Task: estimate the r2SCAN result for Na₄Mg₂Al₂₀O₃₃F₂ (space group R-3m).
Answer: formation energy from the elements -3.2 eV per atom

Task: estimate the r2SCAN result for the (110) surface of Gd3AlS6 (space group Cmc21).
Answer: VBM depth below vacuum 5.2 eV

Task: estimate the r2SCAN result for v_O⁰ in cadmium platinum oxide (CdPtO₃) (space group R-3).
Answer: vacancy-induced Δμ_tot 0.00 μB

Q: What does r²SCAN+rVV10 give for lanthanum bismuth telluride (La₃BiTe₃) (space group P2₁3)?
A: The modulus of rigidity (G) is 31 GPa and the E-modulus is 79 GPa.

Q: What does r²SCAN+rVV10 give for Bi10MnTe7 (space group C2/m)?
A: The energy of exfoliation is 27.4 meV Å⁻² and the exfoliation energy per unit area without the van der Waals term is 10.6 meV Å⁻².

Q: What does r2SCAN give for the Ti-Ni-Pd compound TiNi₂Pd (space group P4/mmm)?
A: The V/N is 13 Å^3/atom.

Q: What does r2SCAN give for the (310) facet of Sc-Hf-Os compound ScHfOs₂ (space group Fm-3m)?
A: The γ_surf is 2.8 J m-2.

Task: estimate the r²SCAN+rVV10 result for CuTaSe2 (space group P63mc).
Answer: modulus of rigidity (G) 51 GPa and E-modulus 134 GPa

Q: What does r2SCAN give for Zr4N5H (space group I4)?
A: The bulk modulus K is 212 GPa.

Task: estimate the r2SCAN result for the Mn-Pt-Ga compound MnPt₄Ga₂ (space group Ibam).
Answer: net magnetization 0.0 μB per atom

Task: estimate the HSE06 result for ThAgAsO (space group P4/mmm).
Answer: calculated band gap 0.0 eV

Q: What does r2SCAN give for cadmium tin telluride (Cd₂Sn₇Te₁₀) (space group R-3m)?
A: The theoretical density is 6.11 g/cm3, the decomposition energy ΔEd (compound minus competing phases) is 40 meV atom⁻¹, the E_coh is 2.79 eV per atom and the density of states at the Fermi level is 0.39 per eV per atom.

Q: What does r2SCAN give for BiTi2O4 (space group Cc)?
A: The theoretical density is 5.63 g/cm3, the decomposition energy ΔEd (compound minus competing phases) is 78 meV atom⁻¹, the E_coh is 6.06 eV per atom and the density of states at the Fermi level is 0.19 per eV per atom.

Task: estimate the r2SCAN result for the (111) facet of cesium silver bismuth fluoride (CsAg₇Bi₈F₃₂) (space group Cm).
Answer: γ_surf 0.3 J m-2

Task: estimate the r2SCAN result for cobalt nickel silicide (CoNiSi₂) (space group P2₁).
Answer: V/N 11 Å^3/atom

Q: What does r²SCAN+rVV10 give for KAl(CN₂)₂ (space group I-42d)?
A: The V/N is 15 Å^3/atom.

Q: What does r²SCAN+rVV10 give for rock-salt PbSe (space group Fm-3m)?
A: The theoretical density is 8.22 g/cm3 and the E_coh is 3.57 eV per atom.
Experimentally, it has a density of 8.1 g/cm³ (clausthalite, cubic, single crystal) and a cohesive energy of 523 kJ/mol, or 2.71 eV per atom (heats of formation).

Q: What does the study of adsorption in BEEF-vdW (on RPBE's structures) give for the (10-10) facet of Ti₂PN (space group P6₃/mmc) (slab: large)?
A: The standard deviation of the hydrogen adsorption energy over the BEEF-vdW ensemble is 0.08 eV.

Task: estimate the HSE06 result for BeAl₂SiO₆ (space group Pna2₁).
Answer: calculated lowest direct bandgap 8.01 eV

Q: What does r2SCAN give for the (001) facet of manganese iron cobalt arsenide (Mn₃FeCo₄As₂) (space group I4/mmm) (slab: large)?
A: The adsorption energy E_ads of H at the r2SCAN level is 0.43 eV, the r2SCAN-calculated adsorption energy E_ads for CO is -0.76 eV and the r2SCAN adsorption energy of H relative to that of CO is 1.19 eV.

Q: What does r2SCAN give for Hf₆W₃Mo₂Re₆Zn (space group C2)?
A: The V/N is 17 Å^3/atom.

Task: estimate the r2SCAN result for the (310) facet of ytterbium chromium oxide (Yb₂CrO₆) (space group C2/c) (on: anion).
Answer: energy of adsorption Ead of H bound to an anion -2.36 eV

Q: What does r²SCAN+rVV10 give for the Sr-Ni-Zn compound SrNi₂Zn₃ (space group P4/nmm)?
A: The net magnetization is 0.0 μB per atom.

Task: estimate the r2SCAN result for the (2-1-11) facet of CeGeAsO₆ (space group P312).
Answer: γ_surf 1.1 J m-2

Task: estimate the the study of a defect (r²SCAN+rVV10, against HSE06's band edges) result for interstitial H in CuBS2 (space group P21/c).
Answer: H⁺ interstitial formation energy at the valence band edge 0.53 eV and energy of formation of the defect with the Fermi energy at the gap centre, in the growth limit that favours it 0.69 eV

Q: What does r2SCAN give for yttrium palladium arsenide (YPd₅As) (space group P4/mmm)?
A: The theoretical density is 9.77 g/cm3, the decomposition energy ΔEd (compound minus competing phases) is -11 meV atom⁻¹, the E_coh is 4.65 eV per atom and the density of states at the Fermi level is 0.30 per eV per atom.

Q: What does r2SCAN give for the (11-20) facet of samarium beryllium aluminum oxide (Sm₃BeAlO₇) (space group P6₃) (remark: on (11−20), C next to Sm, H to O and Sm)?
A: The r2SCAN E_act for surface dissociation of CH₄ (gas-phase initial state) is 0.63 eV, the CH₄ dissociation barrier relative to the adsorbed molecule at the r2SCAN level is 0.94 eV and the ETS for CH₄ dissociation in r2SCAN is 0.63 eV.

Task: estimate the DD-RSH-CAM, as a correction to r²SCAN+rVV10 result for the (010) facet of rubidium lithium aluminum arsenide (Rb₂LiAlAs₂) (space group Ibam).
Answer: DD-RSH-CAM ionization potential 2.04 eV and EA (DD-RSH-CAM) -0.89 eV

Task: estimate the r2SCAN result for the Ru-Mn-In compound Ru₂MnIn (space group I4/mmm).
Answer: formation energy from the elements 0.0 eV per atom

Q: What does r²SCAN+rVV10 give for the (01-1) facet of sodium magnesium aluminum telluride (NaMgAl₁₃Te₂₀) (space group P1) (remark: perhaps lowered by a distortion)?
A: The γ_surf is 0.3 J m-2.

Q: What does r2SCAN give for the Ru-Rh-Pt compound Ru₇RhPt₂ (space group R3m)?
A: The modulus of rigidity (G) is 142 GPa and the E-modulus is 371 GPa.

Task: estimate the r2SCAN result for cesium rhodium palladium telluride (Cs₆RhPd₂₃Te₁₂) (space group Cm).
Answer: V/N 25 Å^3/atom